First-principles data

ωB97M-V//r2SCAN+rVV10 run on HCl on clean β-Si3N4(0001), not dissociated, surface concentration 0.67E14 cm-2 (remark: not checked against measurements; the surface is metastable, as it has a lower form; at best metastable, as a reacted form is lower in r2SCAN+rVV10) finished: adsorption energy E_ads (negative = exothermic) = -0.74 eV
rev-vdW-DF2 run on SiH3Cl adsorbate on Mo(321) (remark: this method missed its lab check; some starts fell apart, so it may be short-lived) finished: E_ads (negative if bound) = -2.28 eV, E_f [SiH4(g)/HCl(g)/H2(g) reference] = -3.04 eV
r2SCAN+rVV10 run on EtOH adsorbed on amorphous SiO2 with 4.1 F per nm², not dissociated, surface concentration 0.69E14 cm-2 (remark: not checked against measurements; one small patch, and a learned potential made the glass; the surface is metastable, as it has a lower form) finished: adsorption energy E_ads (negative = exothermic) = -0.53 eV
rev-vdW-DF2//r2SCAN+rVV10 run on NEt3 adsorbed on Si(100)-(2×1), with one H on each dimer atom, not dissociated, surface concentration 0.85E14 cm-2 (remark: not checked against measurements) finished: adsorption energy E_ads (negative = exothermic) = -0.40 eV
ωB97M-V//r2SCAN+rVV10 run on O2 adsorbed on amorphous HfO2 with 6.7 F per nm², coverage 0.84 per nm², intact (remark: not checked against measurements; one small patch, and a learned potential made the glass; the surface is metastable, as it has a lower form) finished: adsorption energy E_ads (negative = exothermic) = -0.28 eV
r2SCAN+rVV10 run on H2S adsorbed on 4H-SiC(000-1), with one H on each top C atom, coverage 1.02 per nm², intact (remark: not checked against measurements) finished: adsorption energy E_ads (negative = exothermic) = -0.15 eV
vdW-DF2 run on AlCl3/CoSi2(111) adsorption system, bare substrate with Si-Co-Si trilayer termination, not dissociated, surface concentration 0.91E14 cm-2 (remark: not checked against measurements; counts from the monomer, though the vapour can be largely dimers) finished: adsorption energy E_ads (negative = exothermic) = -0.65 eV
rev-vdW-DF2 run on N2H4 adsorbed on Ru(0001) precovered with 5.9 O per nm², 1.02 nm² cell (remark: this method missed its lab check on clean surfaces) finished: E_ads (negative if bound) = -1.72 eV, adsorption energy difference from the bare surface (positive if weaker) = 0.01 eV